First-principles data

Zr6AgGa in Pm-3 was studied in BEEF-vdW, where its density of states within about 0.4 eV of the Fermi energy equals 1.019 states/eV per atom. In_Ag⁰ (site 1 of 2) in Ag₂In in Pnma, No. 62 (periodic cell with 24 atoms) was studied in HSE06 hybrid DFT, where its density of states within about 0.4 eV of the Fermi energy equals 0.265 states/eV per atom. Within HSE06+D3(BJ), S₅TaTeZr₂ in Cm, No. 8 is found to have a density of states within about 0.4 eV of the Fermi energy of 0.295 states/eV per atom. Within optB88-vdW, AgHf₂S₄ in Fd-3m, No. 227 is found to have a density of states within about 0.4 eV of the Fermi energy of 0.384 states/eV per atom. Re_W in hexagonal CW (substitution level 1/18) was studied in vdW-DF-cx, where its density of states within about 0.4 eV of the Fermi energy equals 0.139 states/eV per atom. In₃Sr₂ in Fdd2, No. 43 was studied in TM, where its density of states within about 0.4 eV of the Fermi energy equals 0.562 states/eV per atom. Within optB88-vdW, Mo_Fe (next to 3 Co and 9 Ni) in Co₃Fe₄Ni₉ in R-3m, No. 166 (Mo doping level: 25%) is found to have a density of states within about 0.4 eV of the Fermi energy of 0.955 states/eV per atom, a spin polarization ratio near the Fermi energy of -34.07 %, a total magnetization of the cell of 15.91 Bohr magnetons and a largest single-site spin moment (m_max) of 2.894 Bohr magnetons. Zn substituting for Mg in MgYIn in P-62m (16.7% Zn) was studied in optB88-vdW, where its density of states within about 0.4 eV of the Fermi energy equals 0.330 states/eV per atom. Within HSE12s, Nb₂Si₆W in C222, No. 21 is found to have a density of states within about 0.4 eV of the Fermi energy of 0.228 states/eV per atom. V_Rh⁰ in Mg₆PtRh in C2/m, No. 12 (periodic cell with 32 atoms) was studied in r2SCAN meta-GGA, where its density of states within about 0.4 eV of the Fermi energy equals 0.349 states/eV per atom. Within HSE06 hybrid DFT, CdSn2Te3 in I4/mmm is found to have a density of states within about 0.4 eV of the Fermi energy of 0.146 states/eV per atom. Within v2-sregTM, Al₄CoRh₃ in P4/mmm, No. 123 is found to have a density of states within about 0.4 eV of the Fermi energy of 0.274 states/eV per atom, a spin polarization ratio near the Fermi energy of 21.54 % and a largest single-site spin moment (m_max) of 0.558 Bohr magnetons. Within r2SCAN meta-GGA, YPt2Si in Pnma is found to have a density of states within about 0.4 eV of the Fermi energy of 0.350 states/eV per atom. La8Si5As in I-4 was studied in optB88-vdW, where its density of states within about 0.4 eV of the Fermi energy equals 0.689 states/eV per atom. Within DFT (PBEsol), a neutral Ti vacancy (site 1 of 2) in Ti6CO2 in Pnnm (36-atom cell) is found to have a density of states within about 0.4 eV of the Fermi energy of 0.754 states/eV per atom. Hf substituting for Sc in ScAlGe in P4/nmm (1 in 8) was studied in revTPSS, where its density of states within about 0.4 eV of the Fermi energy equals 0.466 states/eV per atom.